## Sn4Ge4Se7Te (space group Pm)
r²SCAN results
calculated minimum direct energy gap: 0.916 eV

## Rh2O3(II)-type Al2O3
HSE06+D3(BJ)-ATM results
calculated minimum direct energy gap: 7.409 eV
experiment: Al2O3 (α, R-3c): band gap 8.8 eV (direct)